compound & symmetry & case & functional & remark & result \\
\hline
Ca$_3$Pt$_4$Al$_7$ intermetallic & Immm & (010)-oriented surface & r²SCAN & on the Ca3Al side of (010), next to Al and Ca & r2SCAN activation energy for dissociation of adsorbed N$_2$ 1.44 eV; r2SCAN saddle-point energy for N$_2$ dissociation -0.058 eV; adsorption energy ΔE$_{ads}$ of N$_2$ dissociated into neighboring fragments, calculated with r2SCAN -1.15 eV \\
Ta$_3$B$_2$ (tantalum boride) & P4/mbm & (201)-oriented surface & r²SCAN & on (201), next to B and Ta & r2SCAN activation energy for dissociation of adsorbed N$_2$ 0.42 eV; adsorption energy ΔE$_{ads}$ of N$_2$ dissociated into neighboring fragments, calculated with r2SCAN -3.25 eV; r2SCAN saddle-point energy for N$_2$ dissociation -1.113 eV \\